Calculated properties

Calculations on MgPbO3 (Pnma) (at 5 GPa) with r²SCAN+D3(BJ) (remark: doubtful: it includes the strain energy of another functional's geometry) yield a relative enthalpy ΔH vs. the R3c polymorph of 115.8 meV/atom.